We ran vdW-DF2 on Ba1 Ga3 Mg1 in I-4m2 and found that its energy of formation is -0.44 eV/atom. When B1 Co1 Lu1 N1 in P4/nmm (lattice parameters set to YCoBN values) is calculated with DFT (PBEsol), the density of states within about 0.2 eV of the Fermi level is 0.250 states/eV per atom. We ran DFT (PBEsol) on As1 Bi1 O1 Sr4 in I4mm and found that its computed band gap is 1.02 eV. We ran PET-OMat-S (machine-learned potential) on Cr1 F5 Li2 O1 in Cm and found that its shear modulus (Hill average) is 22.74 GPa, its Young's modulus (Hill average) is 57.52 GPa, its Poisson's ratio (Hill average) is 0.265, its longitudinal speed of sound in a polycrystal is 5.079 km/s, its transverse speed of sound in a polycrystal is 2.873 km/s and its elastic Debye temperature is 417.3 K. We ran OFR2 on C40 VSi2 in P6222 (+1.2% uniaxial strain along [11-20]) and found that its density of states within about 0.2 eV of the Fermi level is 0.559 states/eV per atom, its energy relative to the unstrained cell is 1.840 meV/atom and its uniaxial stress, positive in tension is 4.291 GPa. We ran r2SCAN meta-GGA on As3 Ga1 In6 Sb4 in Cm (at 1 GPa) (remark: without LO-TO splitting) and found that its top optical phonon is 235 cm-1. We ran r2SCAN meta-GGA on Fe1 V1 in P21/m (remark: not the ground state; doubtful) and found that its density is 7.175 g/cm³, its mean distance to the nearest neighbour is 2.482 Å, its lattice constant a is 2.534 Å, its lattice constant b is 4.137 Å, its lattice constant c is 4.783 Å and its β of the conventional cell is 99.72 °. We ran DFT (PBEsol) on Be2 Ge1 P3 Sb1 Si1 in P1 (remark: doubtful) and found that its static permittivity is 13.3. When Fe1 Ga3 Mn3 Ni3 Ru2 in Imm2 is calculated with DFT (PBEsol), the density of states within about 0.4 eV of the Fermi level is 0.684 states/eV per atom, the spin polarisation near the Fermi level is 47.86 %, the shear modulus (Hill average) is 89.39 GPa, the Young's modulus (Hill average) is 234.9 GPa, the highest zone-centre vibration of the computed cell is 276.3 cm⁻¹ and the largest spin moment on one atom is 2.965 μB. We ran DFT (PBEsol) on ordered Si0.5Ge0.5O2 in Cc (+0.8% biaxial strain parallel to (001)) and found that its energy relative to the unstrained cell is 0.395 meV/atom and its mean in-plane stress, positive in tension is 0.513 GPa. We ran rVV10 on Ge1 In2 S2 Te2 in R3m and found that its density of states within about 0.2 eV of the Fermi level is 0.311 states/eV per atom. We ran OFR2 on TiTaC2 in P-3m1 and found that its density of states within about 0.4 eV of the Fermi level is 0.267 states/eV per atom.